Computed values

r2SCAN with HSE06 band edges + a polaron self-interaction correction run on YAl3N4 (Cm), Sr-for-Y substitution, alloy with ordered site occupancies (remark: this method missed its lab check on levels) finished: zero-phonon line (ZPL) for electron capture at q = 0 = 2.53 eV, d_FC (electron capture, initial charge state 0) = 0.70 eV, ⟨ħω⟩ (e⁻ capture, initial q = 0) = 65 meV, Huang–Rhys factor S (lower bound, electron capture, q = 0) = 10.6, classical activation energy for non-radiative electron capture by a centre of charge 0 = 1.20 eV, free-to-bound emission linewidth at 300 K (electron capture in charge state 0) = 0.54 eV
DD-RSH-CAM run on zinc-blende CdTe (F-43m), Ta on Cd's site finished: zero-phonon line (ZPL) for electron capture at q = +2 = 1.48 eV, d_FC (electron capture, initial charge state +2) = 0.22 eV, ⟨ħω⟩ (e⁻ capture, initial q = +2) = 17 meV, Huang–Rhys factor S (lower bound, electron capture, q = +2) = 12.7, classical activation energy for non-radiative electron capture by a centre of charge +2 = 1.86 eV, photoluminescence peak energy for radiative recombination of a conduction-band electron with the defect in charge state +2 = 1.27 eV